Calculated properties

| Crystal | Space group | Method | Bulk modulus K [GPa] |
|---|---|---|---|
| CoHf29N40 | C2/m | r²SCAN | 204 |